Computed values

crystal  space group  theory  remark  result
TiGe3N4O2  P1  PBEsol  -  mean distance from Ge to its 4 nearest neighbours 1.832 Å
SnGe2O6  C2  PBEsol  -  mean distance from Ge to its 4 nearest neighbours 1.759 Å
SnGe2CSi8  Cm  PBE  -  mean distance from Ge to its 4 nearest neighbours 2.437 Å; mean distance from C to its 4 nearest neighbours 2.117 Å
SnGe3O8  C2  PBEsol  -  mean distance from Ge to its 4 nearest neighbours 1.759 Å
TiGeSi2N4O2  P1  PBEsol  doubtful  mean distance from Ge to its 4 nearest neighbours 1.818 Å
GeSi5  C2/m  LDA  -  mean distance from Ge to its 4 nearest neighbours 2.376 Å
Ti3GeO8  P3m1  PBEsol  doubtful  mean distance from Ge to its 4 nearest neighbours 1.743 Å
SnGeS3Se  P1  r2SCAN  -  mean distance from Ge to its 4 nearest neighbours 2.257 Å
Sn2Si2Ge3C  Cm  PBE  -  mean distance from Ge to its 4 nearest neighbours 2.469 Å; mean distance from C to its 4 nearest neighbours 2.177 Å
SnSi2Ge3N8  Pm  r2SCAN  -  mean distance from Ge to its 4 nearest neighbours 1.849 Å; mean distance from Si to its 4 nearest neighbours 1.753 Å
GeSi4  C2  PBEsol  -  mean distance from Ge to its 4 nearest neighbours 2.397 Å
GeCSi6  Pm  PBE  -  mean distance from Ge to its 4 nearest neighbours 2.313 Å; mean distance from C to its 4 nearest neighbours 2.054 Å